DFT results

Task: estimate the transition-state theory on r2SCAN+rVV10 result for the reaction OH* + AcOH → OAc* + H2O (AcOH = acetic acid) on methylated a-SiO2 slab modeling SiOCH, bearing 2.8 Si-CH3 groups and 1.4 OH groups per nm² (1.45 nm² cell, gas at 10 Pa) (remark: this method missed its lab check on sticking probabilities; a lower, reacted state exists; one patch of a glass that a learned potential made; the slab may have a lower form).
Answer: base-10 logarithm of the per-site net rate in s⁻¹ at 150 °C, assuming no competing reactions -0.9, base-10 logarithm of the per-site net rate in s⁻¹ at 250 °C, assuming no competing reactions -0.9, base-10 logarithm of the per-site net rate in s⁻¹ at 350 °C, assuming no competing reactions -1.0 and base-10 logarithm of the per-site net rate in s⁻¹ at 450 °C, assuming no competing reactions -1.0